GGA-PBE run on O₅Ta₂ in Pmmn, #59, [001] axis strained uniaxially by -3% finished: theoretical electronic band gap = 2.07 eV [experimental value: unstrained O5Ta2 (phase not stated): band gap = 4.2 eV (300 K)]
HSE06@PBE run on beta-quartz O₂Si finished: theoretical electronic band gap = 7.45 eV [experimental value: O2Si (amorphous, fused silica): band gap = 9.0 eV (298 K)]
GW (G₀W₀@PBE) run on ordered AlAs₀.₂₅P₀.₇₅ in P-43m, #215 finished: theoretical electronic band gap = 1.96 eV
HSEsol run on ordered Hf₀.₅Zr₀.₅Se₂ in I-4m2, #119, [001] axis strained uniaxially by -3% finished: theoretical electronic band gap = 0.35 eV
SCAN run on Al₇CoTi₄ in Imm2, #44, (001)-plane biaxial strain: -4.5%, cell clamped out of plane finished: theoretical electronic band gap = 0.00 eV
HSEsol run on cubic BN finished: theoretical electronic band gap = 5.70 eV [experimental value: band gap = 6.36 eV (cubic, indirect)]
revPBE run on AlGaIn₂Sb₄ in Cm, #8 (remark: doubtful: so small a gap may close between the k-points) finished: theoretical electronic band gap = 0.04 eV
r²SCAN run on Ag₂InSn in P3m1, #156, (0001) plane strained biaxially by -1.6% finished: theoretical electronic band gap = 0.00 eV